[r2SCAN] NbTiCo10 (R-3) (remark: doubtful): density of states within about 0.4 eV of the Fermi level = 0.971 states/eV per atom, spin polarisation near the Fermi level = -54.40 %, largest spin moment on one atom = 1.586 μB
[LDA] Ru6CoAu (Pm-3): density of states within about 0.2 eV of the Fermi level = 1.568 states/eV per atom, largest spin moment on one atom = 0.000 μB
[GAM] Fe6GaGe (P4/mmm): volume = 12.5 Å³ per atom
[mTASK] LiNbTe2 (P63/mmc): mean electron effective mass = 0.48 electron masses